First-principles data

At the DFT (r2SCAN) level, the Σ17 (410)[001] symmetric tilt grain boundary in rock-salt TiN shows a shortest N-N contact of 2.87 Å, a minimum N-Ti distance of 1.95 Å and a shortest Ti-Ti contact of 2.83 Å.

At the scalar-relativistic PBE0 level, an isolated system of one neutral neon atom and one neutral bromine atom (ΔE = E_pair − ΣE_atom, lowest electronic state identified) (remark: not checked against measurements) shows an E_int at R = 0.45 Å of 971.7 eV, an E_int at R = 0.5 Å of 723.7 eV, an E_int at R = 0.6 Å of 424.7 eV, an E_int at R = 0.7 Å of 252.1 eV, an E_int at R = 0.8 Å of 149.1 eV and an E_int at R = 0.9 Å of 90.01 eV.